Q: What does r2SCAN-D4//ωB97X-D3(BJ) give for the gas-phase dissociative ionization e⁻ + Mo(EtCp)2H2 → Mo(EtCp)H2⁺ (rearranged) + EtCp + 2 e⁻ (remark: not checked against measurements)?
A: The thermochemical threshold energy at 0 K is 11.18 eV.

Q: What does r2SCAN-D4//ωB97X-D3(BJ) give for the gas-phase dissociative ionization e⁻ + MoCp(CO)2 → MoCp(CO) + CO⁺ + 2 e⁻ (remark: not checked against measurements; a ground state's spin is unsure)?
A: The thermochemical threshold energy at 0 K is 16.21 eV.

Q: What does ωB97M-V//ωB97X-D3(BJ) give for the gas-phase ion-pair formation e⁻ + CH2C≡CH → C2H⁻ + CH2⁺ + e⁻ (parent molecule: propargyl radical) (remark: not checked against measurements)?
A: The thermochemical threshold energy at 0 K is 13.57 eV.

Q: What does B2GP-PLYP-D3(BJ)//ωB97X-D3(BJ) give for the gas-phase ion-pair formation e⁻ + WO(OMe) → W(OMe)⁺ + O⁻ + e⁻ (remark: not checked against measurements)?
A: The thermochemical threshold energy at 0 K is 13.46 eV.